Calculated properties

Crystal  Space group  System  Functional  Remark  Result
Zr6AuBi2  P31m, #157  Hf substituting for Zr (11-fold site), 1-in-18 replacement  AM05  doubtful: it includes the strain energy of another functional's geometry  ΔE_sub 0.4 eV
Ti3Mo2Zn  P4/mmm  -  r2SCAN+SOC  doubtful: it includes the strain energy of another functional's geometry  ΔHf -0.1 eV atom⁻¹
Au2AgCuIn  R3m, #160  -  GGA-PBEsol  without LO-TO splitting  maximum zone-center phonon frequency (no LO-TO splitting) 199 cm⁻¹
LiLaSn2  Cmcm, #63  (001) slab, 11.3-Å-thick slab  r²SCAN  -  WF 3.8 eV
La2H2Cl3I  P3m1  S substituting for Cl (site 2 of 3), 1 in 12  r2SCAN+D4  -  total magnetization of the cell 1 Bohr magnetons; max. atomic spin moment ms 0.728 Bohr magnetons
Ba4PBiO  I4mm, #107  neutral P vacancy defect, 35-atom host supercell  HSE  -  calculated largest Eg near the Fermi energy 0.314 eV; total magnetization of the cell 1 Bohr magnetons; max. atomic spin moment ms 0.013 Bohr magnetons
BaMnWO6  P312, #149  neutral O vacancy defect, 27-atom host supercell  r²SCAN  -  total magnetization of the cell 11 Bohr magnetons; max. atomic spin moment ms 3.350 Bohr magnetons
Ti4CN3  P2/c, #13  -  GGA-PBEsol  -  ΔHf -1.7 eV atom⁻¹
Pb6S2SeTe3  C2/m, #12  (010) slab, 19.7-Å-thick slab  HSE  -  conduction band minimum below the vacuum level 3.9 eV
V5Ru6Si  Cmmm  (010) surface, 6.3 Å film  r²SCAN  -  surface formation energy 2.7 J m⁻²
SrCaAuP  Cm, #8  -  PBEsol+D3(BJ)  -  Sr2AuP–Ca2AuP mixing energy (R3m endmembers as reference) 8.187 meV per atom
Mn5FeCo6  Cmmm, #65  -  r²SCAN  -  magnetic moment 2.1 μB/atom
Hf2Zn2Ga  Cmmm, #65  (110) slab, 4.0-Å-thick slab  r²SCAN  -  WF 4.2 eV
Li3YAs2  P-3m1  -  PET-MAD-S 1.6 (machine-learned potential)  -  Voigt–Reuss–Hill shear modulus 43.75 GPa; VRH Young's modulus 104.0 GPa; C11 123.8 GPa; C12 27.41 GPa; C13 21.83 GPa; C33 113.0 GPa
pyrite-type ZnSe2  -  -  MACE-MPA-0 (machine-learned potential)  -  volume per atom 22 Å³/atom
Ga8N7P  Cm, #8  neutral N vacancy defect (site 2 of 5), 32-atom supercell, referenced to the pure elements  HSE  doubtful: it includes the strain energy of another functional's geometry  E_f 2.9 eV